Computed values

NaCu2 (Fd-3m); PBEsol; lowest optical phonon frequency at Γ (imaginary shown as negative): 128.0 cm-1; electron-phonon coupling strength λ: 0.160; electronic mean free path ℓ at 300 K: 25.14 nm
intermetallic PdAgZn$_2$ (Fm$\bar{3}$m, cubic); PBEsol; bulk modulus: 140 GPa
ordered NbGa$_{0.5}$Al$_{1.5}$ (R$\bar{3}$m, rhombohedral); WC; E$_f$: -0.27 eV/atom
GaAl$_3$PAs$_3$ (Cm, monoclinic), (010) in-plane biaxial strain of -1%; PET-OMAD-S (machine-learned potential); V/N: 21.9 A^3/atom